First-principles data

Compound & Space group & Method & States at the Fermi level [per eV per atom] \\
\hline
InN2SnTi4 & P-6m2 & DFT (r2SCAN) & 0.58 \\
Ga4Ir3Y2Zn & P-4m2 & DFT (r2SCAN) & 0.48 \\
Ru2SbSc & Fm-3m & DFT (r2SCAN) & 0.041 \\
GaNiY & P-62m & DFT (r2SCAN) & 0.77 \\
GaIn4Sr5 & P4/mmm & DFT (r2SCAN) & 0.51 \\
Cu4DyMnP3 & Pnma & DFT (r2SCAN) & 0.048 \\
Mg3RhPd2Ga3 & P-62m & DFT (r2SCAN) & 0.36 \\
S8Ti5 & Cm & r2SCAN+rVV10 & 0.47 \\